Compound; Symmetry; Case; Functional; Result
Mg6AgGa3; P-1; no spin; r2SCAN meta-GGA; "density ρ 4.02 g cm⁻³; cohesive energy Ec 2.29 eV per atom; electronic DOS g(EF) 0.312 per eV per atom"
monoclinic Bi2CaO4; No. 15; -; r2SCAN meta-GGA; "density ρ 7.01 g cm⁻³; decomposition energy ΔEd (compound minus competing phases) -13 meV per atom; cohesive energy Ec 4.45 eV per atom"
monoclinic SiTeS; No. 14; -; r2SCAN+D4; "density ρ 3.52 g cm⁻³; decomposition energy ΔEd (compound minus competing phases) 26 meV per atom"
HfZrTi2As2; I4mm; -; r2SCAN meta-GGA; "density ρ 8.16 g cm⁻³; decomposition energy ΔEd (compound minus competing phases) 4 meV per atom; cohesive energy Ec 5.57 eV per atom; electronic DOS g(EF) 0.45 per eV per atom"
trigonal Nb6NaTe8; No. 147; -; r2SCAN+rVV10; "density ρ 7.30 g cm⁻³; decomposition energy ΔEd (compound minus competing phases) 9 meV per atom; cohesive energy Ec 4.72 eV per atom; electronic DOS g(EF) 0.22 per eV per atom"
Pr2Tb3Si4; Pnma; -; r2SCAN meta-GGA; "density ρ 6.52 g cm⁻³; decomposition energy ΔEd (compound minus competing phases) -28 meV per atom; electronic DOS g(EF) 0.67 per eV per atom"
monoclinic SnNi7B16O32; No. 5; -; r2SCAN+U; "density ρ 4.49 g cm⁻³; decomposition energy ΔEd (compound minus competing phases) 64 meV per atom"
orthorhombic SnNiMgO4; No. 74; -; r2SCAN meta-GGA; "density ρ 5.52 g cm⁻³; decomposition energy ΔEd (compound minus competing phases) 19 meV per atom; cohesive energy Ec 4.95 eV per atom"
orthorhombic SrSbF5; No. 57; -; r2SCAN meta-GGA; "density ρ 4.67 g cm⁻³; decomposition energy ΔEd (compound minus competing phases) -32 meV per atom; cohesive energy Ec 4.52 eV per atom"
tetragonal Pd2Fe3; No. 139; -; r2SCAN meta-GGA; "density ρ 9.40 g cm⁻³; decomposition energy ΔEd (compound minus competing phases) 25 meV per atom; cohesive energy Ec 4.52 eV per atom; electronic DOS g(EF) 0.56 per eV per atom"
Ag2HgSnTe4; I-42m; -; r2SCAN+rVV10; "density ρ 6.51 g cm⁻³; decomposition energy ΔEd (compound minus competing phases) 20 meV per atom; cohesive energy Ec 2.71 eV per atom; electronic DOS g(EF) 0.01 per eV per atom"
Sm2C2Te; C2/c; -; r2SCAN meta-GGA; "density ρ 6.99 g cm⁻³; decomposition energy ΔEd (compound minus competing phases) -59 meV per atom; electronic DOS g(EF) 0.22 per eV per atom"
orthorhombic ordered Hf0.25Ti0.75N; No. 65; -; r2SCAN meta-GGA; "density ρ 7.80 g cm⁻³; decomposition energy ΔEd (compound minus competing phases) 31 meV per atom; cohesive energy Ec 6.85 eV per atom; electronic DOS g(EF) 0.41 per eV per atom"
MgAl2SiN4; I-42m; -; r2SCAN meta-GGA; "density ρ 3.21 g cm⁻³; decomposition energy ΔEd (compound minus competing phases) 43 meV per atom; cohesive energy Ec 5.55 eV per atom"
Na32O15; Im-3m; no spin; r2SCAN meta-GGA; "density ρ 2.38 g cm⁻³; cohesive energy Ec 2.91 eV per atom"
Ca3Pd2Sn2; Pbcm; -; r2SCANh; "density ρ 5.43 g cm⁻³; decomposition energy ΔEd (compound minus competing phases) -26 meV per atom"